compound; symmetry; case; method; remark; result
baddeleyite-type HfO2; -; Mg–Li defect pair (Mg_Hf–Li_i), minimum-energy configuration at every charge state; HSE06 hybrid DFT; not checked against measurements; "ΔV_rel (q = -1, EF = EV) 1.7 Å³; ΔV_rel (q = -1, EF = EC) 1.7 Å³; change in formation energy per unit tensile biaxial strain in the (001) plane for charge state -1 with the Fermi level at the valence band maximum -28 meV/%; first derivative of the defect formation energy with respect to tensile strain, [100] uniaxial stress, q = -1, Fermi level pinned at the top of the valence band -58 meV/%"
α-quartz GeO2; -; F–Hf defect pair (F_O–Hf_Ge), minimum-energy configuration at every charge state; r2SCAN meta-GGA; not checked against measurements; "ΔV_rel (q = +1, EF = EV) 9.8 Å³; ΔV_rel (q = +1, EF = EC) 16.5 Å³; change in formation energy per unit tensile biaxial strain in the (001) plane for charge state +1 with the Fermi level at the valence band maximum -23 meV/%; rate of change of the formation energy with uniaxial-stress tensile strain along [100], q = +1, Fermi energy at the valence band edge, lowest value over orientations -30 meV/%; maximum strain derivative of the defect formation energy over orientations, uniaxial tension along [100], charge state +1, Fermi level at the VBM 34 meV/%"
diamond-cubic Ge; -; S-vacancy complex (S_Ge–V_Ge), minimum-energy configuration at every charge state; HSE06 hybrid DFT; -; "ΔV_rel (q = -1, EF = EV) -16.8 Å³; ΔV_rel (q = -1, EF = EC) -25.0 Å³; lower bound over defect orientations of the formation energy change per unit tensile biaxial strain in the (001) plane, charge -1, Fermi level at VBM 76 meV/%; max. slope of formation energy vs. (001) biaxial tensile strain across orientational variants of the defect, q = -1, EF = VBM 145 meV/%; rate of change of the formation energy with uniaxial-stress tensile strain along [110], q = -1, Fermi energy at the valence band edge, lowest value over orientations 8 meV/%; maximum strain derivative of the defect formation energy over orientations, uniaxial tension along [110], charge state -1, Fermi level at the VBM 134 meV/%"
beta-Ga2O3; #12; Ca–N defect pair (Ca_Ga–N_O), minimum-energy configuration at every charge state; r2SCAN meta-GGA; not checked against measurements; "ΔV_rel (q = +3, EF = EV) 18.8 Å³; ΔV_rel (q = +3, EF = EC) 40.5 Å³"
zinc-blende InP; F-43m; N on P's site next to a vacancy of P, in its lowest form at each charge; HSE06 hybrid DFT; -; "ΔV_rel (q = +1, EF = EV) -31.9 Å³; ΔV_rel (q = +1, EF = EC) -17.7 Å³; lower bound over defect orientations of the formation energy change per unit tensile biaxial strain in the (001) plane, charge +1, Fermi level at VBM 76 meV/%; max. slope of formation energy vs. (001) biaxial tensile strain across orientational variants of the defect, q = +1, EF = VBM 178 meV/%; rate of change of the formation energy with uniaxial-stress tensile strain along [110], q = +1, Fermi energy at the valence band edge, lowest value over orientations 14 meV/%; maximum strain derivative of the defect formation energy over orientations, uniaxial tension along [110], charge state +1, Fermi level at the VBM 130 meV/%"
4H-SiC; #186; C–Sc defect pair (C_Si–Sc_Si), minimum-energy configuration at every charge state; r2SCAN meta-GGA; not checked against measurements; "ΔV_rel (q = -1, EF = EV) -0.2 Å³; ΔV_rel (q = -1, EF = EC) -0.5 Å³; change in formation energy per unit tensile biaxial strain in the (001) plane for charge state -1 with the Fermi level at the valence band maximum -25 meV/%; rate of change of the formation energy with uniaxial-stress tensile strain along [100], q = -1, Fermi energy at the valence band edge, lowest value over orientations -44 meV/%; maximum strain derivative of the defect formation energy over orientations, uniaxial tension along [100], charge state -1, Fermi level at the VBM 14 meV/%"
bromellite (BeO); -; C–vacancy defect pair (C_O–V_O), in the most stable geometry along its diffusion pathway; r2SCAN meta-GGA; "a rival form or path lies close; not checked against measurements"; "ΔV_rel (q = -2, EF = EV) 7.7 Å³; ΔV_rel (q = -2, EF = EC) -8.1 Å³"
monoclinic ZrO2; P21/c; Ca on Zr's site next to Cl on O's site, in its lowest form at each charge; HSE06 hybrid DFT; not checked against measurements; "ΔV_rel (q = -2, EF = EV) 12.9 Å³; ΔV_rel (q = -2, EF = EC) 14.1 Å³"
HfSiO4; #141; B–Si defect pair (B_Si–Si_Hf), minimum-energy configuration at every charge state; DD-r2SCAN; not checked against measurements; "ΔV_rel (q = -2, EF = EV) -2.6 Å³; ΔV_rel (q = -2, EF = EC) -10.4 Å³"
zinc-blende ZnSe; -; substitutional Mn on the Zn site, minimum-energy configuration at every charge state; HSE06 hybrid DFT; not checked against measurements; "relaxation volume in charge state 0 5.5 Å³; slope of the defect formation energy versus biaxial strain in the (001) plane (tensile positive) for charge state 0 -18 meV/%; strain derivative of the defect formation energy under uniaxial tension along [110], charge state 0 -9 meV/%"
wurtzite GaN; P63mc; Os on Ga's site, in its lowest form at each charge; HSEsol; not checked against measurements; "ΔV_rel (q = +1, EF = EV) 3.6 Å³; ΔV_rel (q = +1, EF = EC) 9.4 Å³; change in formation energy per unit tensile biaxial strain in the (001) plane for charge state +1 with the Fermi level at the valence band maximum -128 meV/%; first derivative of the defect formation energy with respect to tensile strain, [100] uniaxial stress, q = +1, Fermi level pinned at the top of the valence band -43 meV/%"
theta-Al2O3; -; Pd at an interstitial site, in the most stable geometry along its diffusion pathway; r2SCAN meta-GGA; "a rival form or path lies close; not checked against measurements"; "ΔV_rel (q = +2, EF = EV) 15.2 Å³; ΔV_rel (q = +2, EF = EC) 29.6 Å³"
cubic GaP; -; substitutional Ir on the Ga site, minimum-energy configuration at every charge state; DD-r2SCAN; "the spin is unsure; not checked against measurements"; "ΔV_rel (q = -1, EF = EV) -2.9 Å³; ΔV_rel (q = -1, EF = EC) 0.0 Å³; change in formation energy per unit tensile biaxial strain in the (001) plane for charge state -1 with the Fermi level at the valence band maximum 18 meV/%; first derivative of the defect formation energy with respect to tensile strain, [110] uniaxial stress, q = -1, Fermi level pinned at the top of the valence band 9 meV/%"
diamond cubic Si; #227; Sb-vacancy complex (Sb_Si–V_Si), minimum-energy configuration at every charge state; r2SCAN meta-GGA; the spin is unsure; "ΔV_rel (q = +1, EF = EV) -4.2 Å³; ΔV_rel (q = +1, EF = EC) -7.1 Å³; lower bound over defect orientations of the formation energy change per unit tensile biaxial strain in the (001) plane, charge +1, Fermi level at VBM -33 meV/%; max. slope of formation energy vs. (001) biaxial tensile strain across orientational variants of the defect, q = +1, EF = VBM 164 meV/%; rate of change of the formation energy with uniaxial-stress tensile strain along [110], q = +1, Fermi energy at the valence band edge, lowest value over orientations -46 meV/%; maximum strain derivative of the defect formation energy over orientations, uniaxial tension along [110], charge state +1, Fermi level at the VBM 117 meV/%"
zinc-blende GaSb; -; Si–vacancy defect pair (Si_Sb–V_Sb), minimum-energy configuration at every charge state; HSE06 hybrid DFT; not checked against measurements; "relaxation volume in charge state 0 -27.6 Å³; biaxial strain coefficient of the defect formation energy ((001) plane, tensile positive), lowest value over all orientations, charge state 0 71 meV/%; max. slope of formation energy vs. (001) biaxial tensile strain across orientational variants of the defect, charge 0 171 meV/%; strain sensitivity of the defect formation energy under [110] uniaxial tensile stress, signed minimum over orientations (q = 0) 20 meV/%; strain derivative of the defect formation energy for uniaxial stress along [110] (tensile strain positive), charge state 0, maximum over defect orientations 146 meV/%"
zinc-blende GaAs; #216; substitutional Mo on the Ga site, minimum-energy configuration at every charge state; HSE06 hybrid DFT; -; "ΔV_rel (q = +1, EF = EV) 4.8 Å³; ΔV_rel (q = +1, EF = EC) 23.5 Å³; change in formation energy per unit tensile biaxial strain in the (001) plane for charge state +1 with the Fermi level at the valence band maximum -25 meV/%; first derivative of the defect formation energy with respect to tensile strain, [110] uniaxial stress, q = +1, Fermi level pinned at the top of the valence band -12 meV/%"
Al2Au; #225; boron trapped by the aluminum vacancy, 7 Al and 1 Au around B, with one Au hop giving V_Au + Au_Al; r2SCAN meta-GGA; rough, from a coarse k-mesh; defect relaxation volume -12.6 Å³
zinc-blende BAs; -; substitutional Ge on the B site, minimum-energy configuration at every charge state; r2SCAN meta-GGA; not checked against measurements; "relaxation volume in charge state 0 15.7 Å³; slope of the defect formation energy versus biaxial strain in the (001) plane (tensile positive) for charge state 0 -213 meV/%; strain derivative of the defect formation energy under uniaxial tension along [110], charge state 0 -105 meV/%"
alpha-quartz SiO2; -; B–K defect pair (B_Si–K_i), minimum-energy configuration at every charge state; DD-r2SCAN; "depends on the cell's size; not checked against measurements"; "relaxation volume in charge state 0 25.3 Å³; slope of the defect formation energy versus biaxial strain in the (001) plane (tensile positive) for charge state 0 -135 meV/%; strain sensitivity of the defect formation energy under [100] uniaxial tensile stress, signed minimum over orientations (q = 0) -109 meV/%; strain derivative of the defect formation energy for uniaxial stress along [100] (tensile strain positive), charge state 0, maximum over defect orientations 3 meV/%"
zinc-blende CdTe; F-43m; vacancy of Te next to interstitial H, in its lowest form at each charge; HSE06 hybrid DFT; not checked against measurements; "ΔV_rel (q = -1, EF = EV) -38.4 Å³; ΔV_rel (q = -1, EF = EC) -52.1 Å³; lower bound over defect orientations of the formation energy change per unit tensile biaxial strain in the (001) plane, charge -1, Fermi level at VBM 23 meV/%; max. slope of formation energy vs. (001) biaxial tensile strain across orientational variants of the defect, q = -1, EF = VBM 154 meV/%; rate of change of the formation energy with uniaxial-stress tensile strain along [110], q = -1, Fermi energy at the valence band edge, lowest value over orientations 11 meV/%; maximum strain derivative of the defect formation energy over orientations, uniaxial tension along [110], charge state -1, Fermi level at the VBM 79 meV/%"
w-AlN; -; Hf–Y defect pair (Hf_Al–Y_Al), minimum-energy configuration at every charge state; DD-r2SCAN; not checked against measurements; "relaxation volume in charge state 0 22.3 Å³; slope of the defect formation energy versus biaxial strain in the (001) plane (tensile positive) for charge state 0 -508 meV/%; strain sensitivity of the defect formation energy under [100] uniaxial tensile stress, signed minimum over orientations (q = 0) -194 meV/%; strain derivative of the defect formation energy for uniaxial stress along [100] (tensile strain positive), charge state 0, maximum over defect orientations -167 meV/%"
zircon-type ZrSiO4; -; C–vacancy defect pair (C_O–V_O), in the most stable geometry along its diffusion pathway; r2SCAN meta-GGA; not checked against measurements; "ΔV_rel (q = -2, EF = EV) 5.8 Å³; ΔV_rel (q = -2, EF = EC) -3.1 Å³"
MgO; #225; Be at an interstitial site, in the most stable geometry along its diffusion pathway; DFT (PBEsol); not checked against measurements; "ΔV_rel (q = +2, EF = EV) 12.0 Å³; ΔV_rel (q = +2, EF = EC) 31.6 Å³"
cubic diamond (C); -; Al–Sn defect pair (Al_C–Sn_C), minimum-energy configuration at every charge state; DD-r2SCAN; -; "relaxation volume in charge state 0 23.8 Å³; biaxial strain coefficient of the defect formation energy ((001) plane, tensile positive), lowest value over all orientations, charge state 0 -1298 meV/%; max. slope of formation energy vs. (001) biaxial tensile strain across orientational variants of the defect, charge 0 -1138 meV/%; strain sensitivity of the defect formation energy under [110] uniaxial tensile stress, signed minimum over orientations (q = 0) -670 meV/%; strain derivative of the defect formation energy for uniaxial stress along [110] (tensile strain positive), charge state 0, maximum over defect orientations -456 meV/%"
fluorite CaF2; -; He at an interstitial site, in the most stable geometry along its diffusion pathway; r2SCAN meta-GGA; not checked against measurements; relaxation volume in charge state 0 2.4 Å³
sphalerite ZnTe; -; zinc divacancy (V_Zn–V_Zn), minimum-energy configuration at every charge state; HSE06 hybrid DFT; "the pair may not be bound; not checked against measurements"; "ΔV_rel (q = -3, EF = EV) -28.0 Å³; ΔV_rel (q = -3, EF = EC) -80.6 Å³; lower bound over defect orientations of the formation energy change per unit tensile biaxial strain in the (001) plane, charge -3, Fermi level at VBM 69 meV/%; max. slope of formation energy vs. (001) biaxial tensile strain across orientational variants of the defect, q = -3, EF = VBM 94 meV/%; rate of change of the formation energy with uniaxial-stress tensile strain along [110], q = -3, Fermi energy at the valence band edge, lowest value over orientations 25 meV/%; maximum strain derivative of the defect formation energy over orientations, uniaxial tension along [110], charge state -3, Fermi level at the VBM 68 meV/%"
Si2N2O; Cmc21; interstitial vanadium (V, which isn't a vacancy), in the lowest form on its migration path; r2SCAN meta-GGA; "a rival form or path lies close; not checked against measurements"; "ΔV_rel (q = +2, EF = EV) -9.8 Å³; ΔV_rel (q = +2, EF = EC) 11.5 Å³"
HfZrO4; Pc; Sc on Hf's site next to Sc on Hf's site, an ordered alloy, in its lowest form at each charge; DD-r2SCAN; not checked against measurements; "relaxation volume in charge state 0 3.6 Å³; slope of the defect formation energy versus biaxial strain in the (001) plane (tensile positive) for charge state 0 4 meV/%; strain derivative of the defect formation energy under uniaxial tension along [100], charge state 0 54 meV/%"
Ta4N5; I4/m; C trapped at a vacancy of Ta, C next to 1 N, host N displaced off the lattice sites; r2SCAN meta-GGA; rough, from a coarse k-mesh; defect relaxation volume 4.0 Å³
β-Si3N4; -; substitutional Fe on the Si site, minimum-energy configuration at every charge state; DD-r2SCAN; not checked against measurements; "ΔV_rel (q = -1, EF = EV) 7.8 Å³; ΔV_rel (q = -1, EF = EC) 5.6 Å³"
cubic Y2O3; -; La at an interstitial site, in the most stable geometry along its diffusion pathway; r2SCAN meta-GGA; not checked against measurements; "ΔV_rel (q = +3, EF = EV) 18.0 Å³; ΔV_rel (q = +3, EF = EC) 31.0 Å³"
C-type Sc2O3; -; Fe–vacancy defect pair (Fe_Sc–V_Sc), in the most stable geometry along its diffusion pathway; r2SCAN meta-GGA; "a rival form or path lies close; not checked against measurements"; "ΔV_rel (q = -3, EF = EV) 6.0 Å³; ΔV_rel (q = -3, EF = EC) 2.1 Å³"